[harmonic transition-state theory on RPBE//rev-vdW-DF2] reaction Al(N(CH3)2)2(CH3O)* → Al(N(CH3)2)(CH3O)* + N(CH3)2* on Al-terminated Al3Ta(110): log10 of the forward rate constant in s⁻¹ (200 °C) = 6.1, log10 of the forward rate constant in s⁻¹ (300 °C) = 7.5, log10 of the forward rate constant in s⁻¹ (400 °C) = 8.6, log10 of the backward rate constant in s⁻¹ (300 °C, per site at unit coverages) = 8.4, log10 of the reaction probability per collision from the gas (300 °C) = -0.1
[PBEsol on HSE06 geometries] monoclinic hafnia, defect pair of N substituting for O and Mg substituting for Hf, charge +2, spin 1/2, on the O site with 3 Hf at a mean 2.08 Å, about C1 symmetry, nucleus: Hf with 7 O at 2.03 to 2.44 Å, 3.51 Å from the atom with the most spin (remark: the isotropic part lacks core polarization): isotropic ¹⁷⁷Hf hyperfine coupling a = 7.01 MHz, axial ¹⁷⁷Hf hyperfine coupling b (A∥ = a + 2b) = 0.91 MHz
[scalar-relativistic Hartree-Fock] isolated Fe⁰–Kr⁰ atom pair, lowest electronic state found, classical scattering by the repulsive part of the potential, by centre-of-mass energy (remark: not checked against measurements): momentum-transfer cross section (at 100 eV) = 4.01 Å², momentum-transfer cross section (at 300 eV) = 2.42 Å², momentum-transfer cross section (at 1000 eV) = 1.30 Å², momentum-transfer cross section (at 3000 eV) = 0.650 Å²
[transition-state theory on r2SCAN+rVV10] amorphous SiO2 surface bearing 4.1 OH groups per nm², pentakis(dimethylamido)tantalum adsorbed on a full inhibitor layer of (dimethylamino)trimethylsilane (bound by SiMe3(NMe2) + H* → SiC3H9* + C2H7N; 2.8 per nm²), less one molecule per cell,, 1.45 nm² cell (remark: not checked against measurements; one patch of a glass that a learned potential made; the slab has a lower form; with estimated vibrations): log10 of the rate constant of molecular desorption in s⁻¹ (150 °C) = 12.6
[r2SCAN+rVV10 on rescaled r2SCAN geometries] Nb [Im-3m], interstitial N, most stable site, N next to 6 Nb, N taken from NH3 with release of H2 (remark: the same calculation in r2SCAN missed its lab check on heats of solution): solution energy (without zero-point energy) = -1.98 eV, solution energy (with zero-point energy from r2SCAN) = -2.40 eV
[harmonic transition-state theory on rev-vdW-DF2] surface reaction CHCC_ads → CH_ads + C2_ads at the Al-terminated (001) surface of θ-CuAl2 (remark: this method missed its lab check on barriers; the surface itself rearranges): log10 of the forward rate constant in s⁻¹ (200 °C) = -0.1, log10 of the forward rate constant in s⁻¹ (300 °C) = 2.2, log10 of the forward rate constant in s⁻¹ (400 °C) = 3.8
[r2SCAN on r2SCAN+rVV10 geometries] Ru(0001)-(2×2) with 0.25 ML of O in hcp sites, F atom (bonded to Ta, and to Ru of the surface) of intact adsorbed TaF5, coverage 0.99 per nm²: Bader charge of F (ground state) = -0.71 e, Bader charge of F (with the core hole, counting its charge) = -0.03 e, adsorbate's gain of Bader electrons with the core hole (which overstates the charge transfer) = 0.36
[DD-PBE0 on HSE06 geometries] baddeleyite (zirconium dioxide), defect pair of the H interstitial and N substituting for O, charge -1, spin 1/2, on the O site with 3 Zr at a mean 2.09 Å, about C1 symmetry, nucleus: Zr with 6 O at 2.13 to 2.28 Å, 1 N at 2.17 Å and 1 H at 2.41 Å, with the most spin (remark: hardly checked against measurements for such a metal; this charge is never the stable one; the orbital term is left out, and may be large; the isotropic part lacks core polarization): axial ⁹¹Zr hyperfine coupling b (A∥ = a + 2b) = -8.78 MHz
[RPBE//rev-vdW-DF2] elementary step (CH3)2NNH2* + * → CH3N(CH2)NH2* + H* on Cu(111) (remark: not checked against measurements): reaction energy (each species adsorbed separately) = 0.77 eV
[DFT (r2SCAN)] Cl at the Cu(111)/bcc Ta(110) coincidence interface, one solute atom per 0.78 nm², matched at 14:10 surface cells, rotated by 10.2°, Ta strained by 3.1% and -2.7% (remark: not checked against measurements; an idealized interface, with no sites tried inside the Ta; the conductor would break within itself first): free-surface segregation energy from a substitutional site in bulk Cu (negative if bound) (solute on the Ta fracture surface) = -5.18 eV
[r2SCAN + Boltzmann transport with electron-phonon scattering] AlHf2 [I4/mcm] (remark: this method missed its lab check on Hall coefficients for a constant mean free path; so anisotropic that a polycrystal's value can lie far from the mean): ordinary weak-field Hall coefficient at 295 K (negative if electron-like) (field along a) = 2.08 ×10⁻¹⁰ m³/C, ordinary weak-field Hall coefficient at 295 K (negative if electron-like) (field along c) = 6.11 ×10⁻¹⁰ m³/C, ordinary weak-field Hall coefficient at 295 K (negative if electron-like) (averaged over directions) = 3.42 ×10⁻¹⁰ m³/C, phonon-limited Hall mobility at 295 K (from the means over directions) = 7.4 cm²/(V s)
[HSE06 on r2SCAN+rVV10 geometries] tetragonal (P42/nmc) HfO2 with Al on 12.5% of the cation sites and F on 6.25% of the anion sites, stress-free, one quasi-random Hf28Al4O60F4 cell (remark: the same calculation in r2SCAN+rVV10 missed its lab check; a more distorted form of the stress-free polar phase is lower; the tetragonal cell is distorted, and is tetragonal only on average): energy relative to the polar Pca21 phase = -18.4 meV per formula unit
[RPBE//rev-vdW-DF2] the reaction (EtCp)* → cyclo[C(CHCH3)CHCHCHCH]* + H* on Rh(111): activation barrier from the adsorbed reactant = 0.48 eV
[DFT (r2SCAN)] nickel disilicide [Fm-3m], unsupported (100) film with a thickness of 1.79 nm, made, 13 atomic layers, both faces Si-terminated, 300 K, current along [011] (remark: not checked against measurements): ballistic conductance per width (Fermi level shifted by -0.2 eV) = 13.8 G₀/nm, ballistic conductance per width (Fermi level shifted by -0.1 eV) = 13.5 G₀/nm, ballistic conductance per width (Fermi level shifted by +0.1 eV) = 14.6 G₀/nm, ballistic conductance per width (Fermi level shifted by +0.2 eV) = 15.5 G₀/nm
[harmonic transition-state theory on rev-vdW-DF2] elementary step Mo(PF3)5* → Mo(PF3)4* + PF3* over the Si termination of hexagonal MoSi2(10-11) (remark: this method missed its lab check on barriers): log10 of the forward rate constant in s⁻¹ (200 °C) = 5.7, log10 of the forward rate constant in s⁻¹ (300 °C) = 7.1, log10 of the forward rate constant in s⁻¹ (400 °C) = 8.1, log10 of the backward rate constant in s⁻¹ (300 °C, per site at unit coverages) = 1.8
[CCSD(T)//PBE0-D3(BJ)] the gas-phase reaction SnMe3(NMe2) → SnMe3 + NMe2 (remark: not checked against measurements): bond dissociation enthalpy at 298 K = 273.9 kJ/mol
[hybrid DFT (HSE06)] hexagonal La2O3 [P-3m1], Al on La's site, charge +1, spin 1/2, about Cs symmetry, nucleus: O with 1 Al at 1.80 Å and 3 La at 2.53 to 2.72 Å, 3.01 Å from the atom with the most spin, mean of 2 alike: principal ¹⁷O hyperfine value (smallest in size) = 1.58 MHz, principal ¹⁷O hyperfine value (middle in size) = 1.81 MHz, principal ¹⁷O hyperfine value (largest in size) = -16.0 MHz, core-polarization part of the isotropic ¹⁷O hyperfine coupling = 4.87 MHz
[r2SCAN+rVV10] one NH3 on free-standing 1L h-BN with a ring hexavacancy (6 edge atoms, one H each), at the transition state for passing through (remark: the gas bonds to the opening on its way, and may stay there; the molecule can also react with the sheet): shortest distance from the molecule's H to the sheet's B = 2.28 Å, longest N-H bond length in the molecule = 1.015 Å, widening of the opening (mean in-plane move of the nearest atoms away from the guest) = 0.17 Å, largest displacement of an atom of the sheet = 1.57 Å, deformation energy of the sheet = 0.88 eV, net spin moment = 0.00 μB
[harmonic transition-state theory on RPBE//rev-vdW-DF2] decomposition SiH2CH3* → SiHCH3* + H* over Si-terminated IrSi(011), indexed with b < a < c (remark: no saddle was found on the path): log10 of the forward rate constant in s⁻¹ (200 °C) = 10.5, log10 of the forward rate constant in s⁻¹ (300 °C) = 11.1, log10 of the forward rate constant in s⁻¹ (400 °C) = 11.5, log10 of the backward rate constant in s⁻¹ (300 °C, per site at unit coverages) = 9.0
[hybrid DFT (HSE06)] Si2ON2 [Cmc21], Ca on Si's site (remark: this charge state isn't settled): distance from the Ca atom to its nearest neighbour, O (charge -1) = 2.05 Å, displacement of the Ca atom from the lattice site (charge -1) = 1.81 Å, distance from the Ca atom to its nearest neighbour, O (charge -2) = 2.05 Å, displacement of the Ca atom from the lattice site (charge -2) = 0.44 Å
[DFT (LDA)] O-deficient Sn-doped monoclinic ZrO2 (P21/c), 6.25% of cations replaced by Sn and 3.12% of O sites vacant without charge compensation, stress-free, one quasi-random Zr30Sn2O62 cell (remark: not checked against measurements): shortest edge of the pseudocubic cell = 5.053 Å, middle edge of the pseudocubic cell = 5.196 Å, longest edge of the pseudocubic cell = 5.231 Å
[r2SCAN with a full core hole] amorphous InGaZnO4 of low density (5.53 g/cm³), O atom (neighbours Zn at 1.88 Å (which has 2 O), Zn at 1.89 Å (4 O), In at 2.14 Å (5 O); 3.3 Å from the defect) at an O vacancy (charge 0; the missing O was bonded to 2 In, 1 Ga and 1 Zn; nearest metals Zn at 1.5 Å, Ga at 1.6 Å, In at 2.3 Å, In at 2.6 Å and Zn at 3.8 Å) (remark: such values missed their lab check; a learned potential made the glass): shift of the onset of the O K-edge absorption (relative to the same atom without the defect) = -0.20 eV, shift of the centroid of the O K-edge absorption (relative to the same atom without the defect) = 0.01 eV
[rev-vdW-DF2] BBB on Si-terminated NbSi2(10-12) (remark: this method missed its lab check; the surface itself rearranges): formation energy (against BH3(g) and H2(g)) = -2.68 eV
[DFT (r2SCAN)] interstitial F in amorphous In-Ga oxide (In:Ga = 2:1), at a site where it rests at charge -1 as a fluoride ion, with F bonded to Ga at 2.11 Å, In at 2.16 Å, In at 2.22 Å, Fermi level at the conduction band minimum, against ½F2 (remark: a learned potential made the glass; not checked against measurements; one site in one model): formation energy (charge -1) = -2.68 eV
[DFT-PBEsol] H–Si(100)(2×1) with one Si–H bond per dimer atom, band of the antisymmetric C-H stretch of CH3 bonded to Si (6 modes per cell) at the reacting site after the step Si-H* + SiMe3Cl → Si-SiMe3* + HCl, 1.2 nm² cell (remark: the product may have lower forms): mean length of the stretching bonds = 1.104 Å
[transition-state theory with Eckart tunneling on ωB97M-V//ωB97X-D3(BJ)] gas-phase ligand exchange Mo(CH2CHCH2)Cp(CO)2 + BH3 → MoHCp(CO)2 + BH2CH2CHCH2 (remark: not checked against measurements): log10 of the rate constant in cm³ molecule⁻¹ s⁻¹ (100 °C, high-pressure limit) = -24.0, log10 of the rate constant in cm³ molecule⁻¹ s⁻¹ (200 °C, high-pressure limit) = -20.3, log10 of the rate constant in cm³ molecule⁻¹ s⁻¹ (300 °C, high-pressure limit) = -18.2, log10 of the rate constant in cm³ molecule⁻¹ s⁻¹ (400 °C, high-pressure limit) = -17.2
[PBEsol on r2SCAN+rVV10 geometries] rutile TiO2 with 1 Mg_Ti and 1 V_O per 8-f.u. cell, lowest arrangement found, (101) film clamped to the lattice of MoO2, space group P1, the ideal rutile cell's axes (remark: not checked against measurements; for one orientation of the dopants): mean Born effective charge of Mg along a = 2.31 e, mean Born effective charge of Mg along b = 2.33 e, mean Born effective charge of Mg along c = 2.40 e, mean Born effective charge of Ti along a = 5.03 e, mean Born effective charge of Ti along b = 5.17 e, mean Born effective charge of Ti along c = 6.30 e
[rev-vdW-DF2//r2SCAN+rVV10] atomic H adsorbed on Ge(110), with one H on each top Ge atom, coverage 0.74 per nm² (remark: not checked against measurements; at best metastable, as a reacted form is lower in r2SCAN+rVV10; a bond of the surface opens): adsorption energy (negative if bound) = -1.18 eV, adsorption energy (against half a free H2 molecule) = 1.25 eV
[r2SCAN+rVV10] unsupported 7-cation-layer slab model of the (110) surface of cubic fluorite CeO2 (Fm-3m), bare (remark: not checked against measurements): spacing between cation layers 1 and 2 (counted from the surface, mean of both faces) = 1.667 Å, spacing between cation layers 2 and 3 (counted from the surface, mean of both faces) = 2.037 Å, spacing between cation layers 3 and 4 (counted from the surface, mean of both faces) = 1.891 Å
[r2SCAN with HSE06 band edges] cubic Y2O3 [Ia-3], interstitial Ru (remark: a lower state may be missing; such peaks were too low in GaN): emission peak if radiative (hole capture at charge +1) = 2.17 eV
[ωB97X-D3(BJ)] product complex of the gas-phase protolysis IrCp(CO)2 + HCl → IrCl(CO)2 + CpH, singlet: H-C distance (bond that the reaction forms) = 1.10 Å, H-C Mayer bond order (bond that the reaction forms) = 0.92
[HSE06 on r2SCAN geometries] amorphous In-Ga-Zn oxide (In:Ga:Zn = 1:1:2), Ga atom (bonded to 4 O; 3.00 Å from the defect) at interstitial H (charge -1; as a hydroxyl; nearest metals Zn at 2.4 Å, Ga at 2.6 Å, Ga at 2.7 Å, Zn at 3.0 Å and Ga at 3.0 Å) (remark: such values missed their lab check; a learned potential made the glass; metals trap two of the electrons, and in HSE06 such forms are almost never as stable as charge +1): quadrupole coupling C_Q of ⁷¹Ga = -29.9 MHz